Calculations on the reaction Ti(Cp)* → Ti(cyclo[CCHCHCHCH])* + H* on N/Ti-terminated TiN(100) with optB88-vdW//rev-vdW-DF2 (remark: the same calculation in rev-vdW-DF2 missed its lab check) yield an activation energy (E_a) relative to the adsorbed reactant state of 1.51 eV.
With PBEsol on HSE06 geometries, we obtain for the (V(C)–V(C)) defect complex in 3C-SiC (space group #216) (3C polytype, charge +1, spin 1/2, about Cs symmetry, nucleus: Si with 4 C at 1.88 to 1.90 Å, 3.06 Å from the atom with the most spin, mean of 2 alike) (remark: the isotropic part lacks core polarization) a Fermi-contact hyperfine coupling a for silicon-29 of -5.73 MHz and an anisotropic ²⁹Si hyperfine constant b (A∥ = a + 2b) of -1.25 MHz.
Calculations on NiAl intermetallic (space group #221) (in uniaxial strain normal to (111), lateral lattice held) with r2SCAN yield an energy relative to the unstrained structure at 1.2% tensile strain of 1.8 meV per atom, an energy relative to the unstrained structure at 3% tensile strain of 10.6 meV per atom, an energy relative to the unstrained structure at 6% tensile strain of 39.0 meV per atom, an energy relative to the unstrained structure at 9% tensile strain of 80.5 meV per atom and an energy relative to the unstrained structure at 12% tensile strain of 131.4 meV per atom.
Calculations on a surface O atom (bonded to Si, and to Al of the adsorbate; 0.1 Å below the adsorbate-free surface's top heavy atom) beside reacted AlEt3 (split into C4H10Al (on O) and C2H5 (on Si)) on amorphous SiO₂ with 4.1 OH groups/nm² (coverage 0.69 per nm²) with r2SCAN ΔSCF on r2SCAN+rVV10 geometries (remark: its lab check passed, but had no case like this; one small patch, and a learned potential made the glass; the surface is metastable, as it has a lower form; other products may be lower) yield an O 1s binding energy (referenced to the vacuum level of the adsorbate-free surface, calibrated to one measured line) of 537.09 eV, an O 1s chemical shift referenced to the substrate's own O 1s line of -1.12 eV, an initial-state contribution to the O 1s core-level shift relative to the substrate peak of -0.96 eV and an O 1s core-level shift from the substrate line (final-state part only) of -0.16 eV.
Calculations on the reaction Si-O + NH3 → Si-NH2 + H-O of one molecule with one Si-O bond in amorphous Si₄₀O₄₀N₁₈C₁₀H₁₄ cell representing SiOCN with 11 at.% H (at one 1.62 Å bond picked as typical, with the attacked Si bonded to 3 O and 1 N, and the leaving O to 2 Si at an angle of 120° to the bond, with the molecule beside it, before it reacts) with r2SCAN+rVV10 (remark: the glass is a bond-switching model) yield a Bader charge on the attacked Si atom of 3.21 e, a net atomic charge of the leaving O from Bader analysis of -1.64 e, a Bader charge q of the N from the incoming molecule of -1.20 e and a net Bader charge on the transferring H of 0.43 e.
With HSE06-D3(BJ)//r2SCAN+rVV10, we obtain for the ligand transfer O* + COCl2 → O-COCl* + Cl*, which hands Cl to a top Hf atom (originally bonded to 5 O) on clean a-HfO₂ (1.19 nm² cell) (remark: not checked against measurements; one patch of a glass that a learned potential made) an intrinsic activation energy (relative to the adsorbed reactant) of 0.47 eV, a TS energy relative to separated reactants of -0.63 eV and a reverse barrier of 2.77 eV.
Calculations on interstitial molecular H₂ in amorphous In-Ga-Zn-O with In:Ga:Zn of 2:1:1 (Fermi level at the conduction band minimum, against H2 gas) with HISS (remark: a learned potential made the glass; not checked against measurements) yield a site-to-site standard deviation of the formation energy E_f of undissociated H₂ beside voids (charge 0) of 0.15 eV.
With LDA, we obtain for a perovskite (SrHfO₃)_8 cell with Sc occupying 1 and Nb occupying 1 of the Hf positions (lowest arrangement found, stress-free, space group P-1, pseudocubic axes a ≤ b ≤ c, single domain at 0 K and fixed strain) (remark: the same calculation in r2SCAN+rVV10 missed its lab check) a lowest principal static dielectric constant of 30.3, a principal static dielectric constant ε_2 (ε_1 ≤ ε_2 ≤ ε_3) of 31.1 and an ε_static (largest eigenvalue) of 34.6.
With r2SCAN+rVV10, we obtain for the etch step *RuO + *Cl → RuOCl(g) (the Ru is an adatom, and takes Cl from the terrace) on Ru(0001) with its terrace covered by 4.0 Cl per nm² (1.01 nm² cell) (remark: a structure isn't fully relaxed; the open-shell product is less sure) a ZPE(separated products) − ZPE(reactants) of -0.04 eV.
With DD-RSH-CAM, we obtain for Fe on Mg's site in rutile MgF2 (space group P42/mnm) a d_min(Fe–F), q = +3 of 1.72 angstrom, a displacement of Fe from the lattice site in charge state +3 of 0.01 angstrom, a d_min(Fe–F), q = +1 of 1.93 angstrom, a displacement of Fe from the lattice site in charge state +1 of 0.00 angstrom, a d_min(Fe–F), q = 0 of 2.03 angstrom and a displacement of Fe from the lattice site in charge state 0 of 0.00 angstrom.
With r2SCAN+rVV10//rev-vdW-DF2, we obtain for the reaction Al(C2H5)3* + RuF5* → Al(C2H5)3F* + RuF4* on Al-terminated RuAl(100) (remark: this method puts whole depositions too far uphill) a reaction energy E_rxn, non-interacting separate adsorbates of -1.86 eV.
Calculations on rutile-type TiO₂ with 2 substitutional Ga on the Ti sublattice and 1 vacancy on the O sublattice per 8-formula-unit cell (lowest arrangement found, stress-free, space group P1, the ideal rutile cell's axes a ≤ b) with PBEsol on r2SCAN+rVV10 geometries (remark: not checked against measurements) yield an average Born effective charge of Ga along the a axis of 3.22 e, a mean Born effective charge Z*_bb of Ga of 3.22 e, a mean Born effective charge Z*_cc of Ga of 3.99 e, an average Born effective charge of Ti along the a axis of 5.79 e, a mean Born effective charge Z*_bb of Ti of 5.81 e and a mean Born effective charge Z*_cc of Ti of 6.64 e.
Calculations on Ir on Si's site in β-Si3N4 (space group P63/m) (net spin 1 μB at charge 0 and 2 μB at charge -1) with HSE06 (remark: the spin is unsure; from an extrapolated curve; such barriers missed their lab check, and real ones can be far lower) yield a classical thermal barrier for hole capture from the 1D configuration-coordinate model, starting charge state -1 of 1.34 eV.
With LAK + Boltzmann transport with a constant mean free path, we obtain for Lu6Ni2Ga (space group Immm) (r2SCAN structure, axes a < b < c) (remark: the same calculation in r2SCAN missed its lab check; a component's sign depends on the scattering that is assumed) a low-field Hall coefficient R_0 for H ∥ a at T = 295 K of -4.65 ×10⁻¹⁰ m³/C, an ordinary Hall coefficient R_0 at 295 K in a weak field parallel to b (negative for electron-like carriers) of 16.2 ×10⁻¹⁰ m³/C, an ordinary Hall resistivity per unit field ρ_H/B at 295 K for weak B along c (negative for electron-like conduction) of -0.553 ×10⁻¹⁰ m³/C and an ordinary ⟨R_H⟩ (295 K, B → 0, orientation average) of 3.66 ×10⁻¹⁰ m³/C.
With B2GP-PLYP-D3(BJ)//ωB97X-D3(BJ), we obtain for the reaction VO₂F(g) + e⁻ → VO₂⁻(g) + F(g) (remark: not checked against measurements) a thermochemical threshold at 0 K of 4.35 eV.
Calculations on an O atom (in C5H7O2; bonded to C, and to Zr of the surface; one of 2 alike) of reacted acetylacetone (enol) (split into C5H7O2 (on Zr) and H (on O)) on bare monoclinic ZrO2(-111) (coverage 0.75 per nm²) with r2SCAN+rVV10 (remark: other products may be lower) yield a bonded O–C distance of 1.28 angstrom, a d(O–Zr_surf) of 2.14 angstrom and a height relative to the topmost heavy atom of the surface before adsorption of 1.0 angstrom.